Relaxed structures from a DFT study of Ru(PhEt)(chd) adsorbed on Ru(10-11)

They can include metastable forms and reference structures, such as a clean host or a free molecule. Learned potentials proposed many of the starting structures, and made any amorphous part.

A slab (C14H18Ru97), relaxed in rev-vdW-DF2 with the first 48 atoms held:
129
Lattice="12.7002 0 0 -2.2867 12.4927 0 0 0 27.5" pbc="T T F"
Ru -0.196 1.928 6
Ru 6.154 1.928 6
Ru 1.54 4.01 6
Ru 7.89 4.01 6
Ru 3.275 6.092 6
Ru 9.625 6.092 6
Ru -1.339 8.174 6
Ru 5.011 8.174 6
Ru 0.396 10.256 6
Ru 6.746 10.256 6
Ru 2.132 12.338 6
Ru 8.482 12.338 6
Ru 2.401 1.528 6.343
Ru 8.751 1.528 6.343
Ru 4.136 3.61 6.343
Ru 10.486 3.61 6.343
Ru -0.478 5.692 6.343
Ru 5.872 5.692 6.343
Ru 1.257 7.774 6.343
Ru 7.607 7.774 6.343
Ru 2.993 9.856 6.343
Ru 9.343 9.856 6.343
Ru -1.622 11.938 6.343
Ru 4.728 11.938 6.343
Ru 4.419 1.61 8.058
Ru 10.769 1.61 8.058
Ru -0.196 3.692 8.058
Ru 6.154 3.692 8.058
Ru 1.54 5.774 8.058
Ru 7.89 5.774 8.058
Ru 3.275 7.856 8.058
Ru 9.625 7.856 8.058
Ru -1.339 9.939 8.058
Ru 5.011 9.939 8.058
Ru 0.396 12.021 8.058
Ru 6.746 12.021 8.058
Ru 0.665 1.21 8.401
Ru 7.015 1.21 8.401
Ru 2.401 3.292 8.401
Ru 8.751 3.292 8.401
Ru 4.136 5.374 8.401
Ru 10.486 5.374 8.401
Ru -0.478 7.456 8.401
Ru 5.872 7.456 8.401
Ru 1.257 9.539 8.401
Ru 7.607 9.539 8.401
Ru 2.993 11.621 8.401
Ru 9.343 11.621 8.401
Ru 9.023 1.301 10.144
Ru 10.752 3.389 10.132
Ru -0.201 5.463 10.136
Ru 6.143 5.472 10.148
Ru 3.263 9.617 10.149
Ru 9.621 9.622 10.148
Ru 5.003 11.706 10.146
Ru 2.686 1.298 10.166
Ru 4.396 3.384 10.161
Ru 1.532 7.547 10.151
Ru 7.886 7.549 10.155
Ru -1.348 11.713 10.183
Ru 5.268 0.909 10.471
Ru 11.647 0.891 10.48
Ru 0.694 2.965 10.494
Ru 6.994 2.978 10.479
Ru 2.397 5.036 10.505
Ru 8.736 5.069 10.479
Ru 4.125 7.144 10.482
Ru 10.473 7.126 10.454
Ru -0.503 9.229 10.473
Ru 5.883 9.223 10.496
Ru 1.232 11.312 10.465
Ru 7.603 11.29 10.483
Ru 7.321 0.948 12.135
Ru 9.034 3.044 12.146
Ru 10.778 5.135 12.136
Ru 4.449 5.156 12.143
Ru -0.19 7.206 12.13
Ru 6.157 7.205 12.14
Ru 1.543 9.286 12.142
Ru 3.317 11.341 12.121
Ru 9.612 11.391 12.149
Ru 0.928 0.992 12.182
Ru 7.942 9.272 12.205
Ru 2.709 3.055 12.276
Ru 9.875 0.589 12.409
Ru 5.331 2.685 12.413
Ru 11.562 2.691 12.385
Ru 0.625 4.774 12.411
Ru 7.011 4.754 12.411
Ru 2.385 6.829 12.429
Ru 8.75 6.784 12.429
Ru 4.112 8.9 12.429
Ru 10.538 8.888 12.441
Ru 5.856 11.001 12.416
Ru 3.67 0.547 12.47
Ru -0.491 10.997 12.609
H 7.598 9.414 14.07
C 0.889 0.884 14.307
C 1.485 2.205 14.272
C 3.719 1.219 14.547
C 2.897 2.441 14.465
H 0.81 3.031 14.53
Ru 10.553 10.307 14.469
C -0.572 12.157 14.464
H 8.687 7.13 14.584
C 0.876 12.39 14.563
H -0.141 0.83 14.671
C 8.578 9.317 14.669
H 5.304 3.949 14.764
H 4.738 1.321 14.931
H 1.497 11.569 14.924
H 2.793 4.529 14.98
C 8.695 7.958 15.341
H -0.899 11.459 15.33
C 3.238 3.609 15.395
H 8.037 11.363 15.409
C 8.69 10.494 15.512
H 10.735 7.268 15.646
C 4.715 3.832 15.696
H 7.79 7.775 15.949
C 9.979 7.873 16.173
H 5.153 3.005 16.274
H 4.852 4.757 16.275
H 2.712 3.415 16.352
C 10.547 9.247 16.431
C 9.721 10.406 16.491
H -1.212 9.276 16.988
H 9.78 7.361 17.134
H 9.973 11.275 17.105
